DFT results

When amorphous Ge41Sb27S25Te7 is calculated with r2SCAN with HSE06's shift (remark: a learned potential made the glass; this method failed a lab check: Tauc gap, between like materials), the calculated band gap energy by the Tauc method is 0.403 eV.

We ran r2SCAN with HSE06's shift on a-Ge8In5Se18Te69 and found that its calculated band gap energy by the Tauc method is 0.812 eV.

We ran r2SCAN with HSE06's shift on amorphous In10Sb8Te82 and found that its calculated band gap energy by the Tauc method is 0.807 eV and its n(1550 nm) is 4.264.

When a-Ge6Se34Te60 is calculated with r2SCAN with HSE06's shift, the calculated band gap energy by the Tauc method is 0.823 eV and the n(1550 nm) is 3.812.

We ran r2SCAN+U with HSE06's shift on a-BLaSiOxNy (B:La:Si = 65:23:12, O:N = 90:10) (remark: a learned potential made the glass) and found that its calculated band gap energy by the Tauc method is 5.405 eV and its n(633 nm) is 1.728.

When a-Ge39Sb27Te34 is calculated with r2SCAN with HSE06's shift (remark: a learned potential made the glass; this method failed a lab check: Tauc gap, between like materials), the calculated band gap energy by the Tauc method is 0.221 eV.

We ran r2SCAN with HSE06's shift on amorphous Sb55In13Se32 (remark: a learned potential made the glass; this method failed a lab check: Tauc gap, between like materials) and found that its calculated band gap energy by the Tauc method is 0.293 eV.

We ran r2SCAN with HSE06's shift on a-Ge34Sb34Te32 (remark: a learned potential made the glass; this method failed a lab check: Tauc gap, between like materials) and found that its calculated band gap energy by the Tauc method is 0.363 eV.

We ran r2SCAN with HSE06's shift on a-Ge20Sb18Se34Si28 (remark: a learned potential made the glass; this method failed a lab check: Tauc gap, between like materials) and found that its calculated band gap energy by the Tauc method is 0.889 eV.

We ran r2SCAN+U with HSE06's shift on a-SiLaOxNy (Si:La = 88:12, O:N = 37:63) (remark: a learned potential made the glass) and found that its calculated band gap energy by the Tauc method is 4.640 eV and its n(633 nm) is 1.909.

We ran r2SCAN with HSE06's shift on a-Bi0.7Nb0.3O1.8 (remark: a learned potential made the glass) and found that its calculated band gap energy by the Tauc method is 3.498 eV and its n(633 nm) is 2.360.

When a-As27Ge36P7Te30 is calculated with r2SCAN with HSE06's shift (remark: a learned potential made the glass; this method failed a lab check: Tauc gap, between like materials), the calculated band gap energy by the Tauc method is 0.451 eV.